We ran hybrid DFT (HSE06) on triclinic CuNbO3 in P-1 (remark: doubtful) and found that its direction-averaged hole mass mh (harmonic mean) is 1.506 m_0. When a sheet of monoclinic PoHgSe2 in C2/m (1L) is calculated with revTPSS, the direction-averaged hole mass mh (harmonic mean) is 2.623 m_0. We ran DFT (r2SCAN) on orthorhombic SrSn2Te3 in Immm and found that its direction-averaged hole mass mh (harmonic mean) is 0.140 m_0. When tetragonal Ba2HfSe4 in I4/mmm is calculated with r²SCAN+D3(BJ), the direction-averaged hole mass mh (harmonic mean) is 0.764 m_0. We ran DFT (r2SCAN) on Fr3KBrCl3 in Amm2 (remark: doubtful) and found that its direction-averaged hole mass mh (harmonic mean) is 1.656 m_0. We ran hybrid DFT (HSE06) on orthorhombic Al2AsSb in Fdd2 and found that its direction-averaged hole mass mh (harmonic mean) is 0.279 m_0. We ran DFT (r2SCAN) on tetragonal Rb2TiBrCl5 in I4mm (remark: doubtful) and found that its direction-averaged hole mass mh (harmonic mean) is 1.244 m_0. We ran DFT-PBEsol on Cs2CaZn2Se2S2 in C2/m (remark: doubtful) and found that its direction-averaged hole mass mh (harmonic mean) is 0.644 m_0. We ran TASK on monoclinic sodium antimony disulfide (NaSbS2) in C2/m (remark: doubtful) and found that its direction-averaged hole mass mh (harmonic mean) is 0.937 m_0. We ran DFT (r2SCAN) on monoclinic Cd5HgS3Se3 in Cm and found that its direction-averaged hole mass mh (harmonic mean) is 0.237 m_0 and its mixing energy relative to Hg2SSe and Cd2SSe in the R3m structure is 4.875 meV per atom. We ran r²SCAN+D3(BJ) on monoclinic Sb8SeS5Te6 in Cm and found that its direction-averaged hole mass mh (harmonic mean) is 0.686 m_0. When monoclinic Cd3Al2GaAs3Se3 in Cm is calculated with OFR2, the direction-averaged hole mass mh (harmonic mean) is 0.196 m_0 and the mixing energy relative to CdAlAsSe and CdGaAsSe in the R3m structure is 0.756 meV per atom. We ran r²SCAN+D3(BJ) on a sheet of GaS in C2/m (2 layers) (remark: doubtful) and found that its direction-averaged hole mass mh (harmonic mean) is 1.701 m_0. We ran DFT (r2SCAN) on monoclinic SrCaMg4O6 in C2 and found that its direction-averaged hole mass mh (harmonic mean) is 1.020 m_0 and its mixing energy relative to SrCa5O6 and SrMg5O6 in the C2/m structure is 44.80 meV per atom. We ran DFT (r2SCAN) on orthorhombic Sr4Ta3NbO14 in Amm2 (remark: doubtful) and found that its direction-averaged hole mass mh (harmonic mean) is 2.151 m_0. When monoclinic CuInSTe in Cc is calculated with WC (remark: doubtful: the gap is so narrow that the bands may be inverted), the direction-averaged hole mass mh (harmonic mean) is 0.212 m_0. When rhombohedral Ir4Sb4Te3S in R3 is calculated with TASK, the direction-averaged hole mass mh (harmonic mean) is 0.292 m_0. When a sheet of monoclinic TaGaOCl4 in C2 (1L) is calculated with r²SCAN+rVV10, the direction-averaged hole mass mh (harmonic mean) is 0.699 m_0. We ran DFT-PBEsol on rhombohedral Rh4BiP3S4 in R3 and found that its direction-averaged hole mass mh (harmonic mean) is 0.471 m_0, its median optical excitation energy is 2.938 eV and its mixing energy relative to RhBiS and RhPS in the P213 structure is 91.88 meV per atom. When ZnIn2SiN4 in Fmm2 is calculated with DFT-PBEsol, the direction-averaged hole mass mh (harmonic mean) is 1.031 m_0. We ran DFT (r2SCAN) on rhombohedral Cd2Zn3STe4 in R3m and found that its direction-averaged hole mass mh (harmonic mean) is 0.254 m_0. When triclinic H3CdSI3 in P1 is calculated with HISS (remark: doubtful), the direction-averaged hole mass mh (harmonic mean) is 0.888 m_0. When tetragonal strontium trisulfide (SrS3) in P-42_1m is calculated with DFT (r2SCAN), the direction-averaged hole mass mh (harmonic mean) is 1.312 m_0. We ran r²SCAN+D3(BJ) on rhombohedral K3RbCdP2 in R3m and found that its direction-averaged hole mass mh (harmonic mean) is 2.379 m_0. When a sheet of orthorhombic ZrSnS4 in Pmn2_1 (1L) is calculated with HLE17, the direction-averaged hole mass mh (harmonic mean) is 0.421 m_0. We ran AM05 on AgHgSCl in Pmma (remark: doubtful) and found that its direction-averaged hole mass mh (harmonic mean) is 1.129 m_0. We ran DFT (r2SCAN) on orthorhombic SrLaAuSTe2 in Cmcm and found that its direction-averaged hole mass mh (harmonic mean) is 0.405 m_0. When trigonal CsPdO6I in P312 is calculated with DFT-PBEsol (remark: doubtful), the direction-averaged hole mass mh (harmonic mean) is 5.152 m_0. When Ca4SO3Cl4 in C2 is calculated with r²SCAN+D3(BJ) (remark: doubtful), the direction-averaged hole mass mh (harmonic mean) is 2.701 m_0. When Sb4S3Se3 in Pmc21 is calculated with r²SCAN+D3(BJ), the direction-averaged hole mass mh (harmonic mean) is 0.833 m_0. When orthorhombic Mo2VReS8 in Imm2 is calculated with r²SCAN+D3(BJ), the direction-averaged hole mass mh (harmonic mean) is 0.837 m_0. When triclinic Sn2Si3GeSe12 in P1 is calculated with DFT (r2SCAN) (remark: doubtful), the direction-averaged hole mass mh (harmonic mean) is 1.000 m_0.